| formula | case | method | remark | stable charge with the Fermi level at the VBM of GaN [e] | stable charge with the Fermi level at the CBM of GaN [e] |
|---|---|---|---|---|---|
| V_O–N pair near the SiO₂/GaN(1-100) heterointerface | depth in a-SiO₂ = 0.7 Å, relative to interface 1 | r²SCAN | one site in one model; shallow levels aren't counted; includes a wider rearrangement of the stack | 0.00 | -1 |